Calculated properties

LAK on r2SCAN geometries predicts that an O atom (bonded to 2 In and 1 Ga; 2.57 Å from the defect) at an O vacancy (charge 0; the missing O was bonded to 3 In and 1 Zn; nearest metals In at 1.4 Å, In at 2.0 Å, In at 2.7 Å, Zn at 2.7 Å and Ga at 3.1 Å) in amorphous InGaZnO4 (cooled at 3 K/ps) (remark: such values missed their lab check; a learned potential made the glass; it may ionize in a larger cell; the sign means little, as η is near 1) has a ¹⁷O C_Q of -4.36 MHz.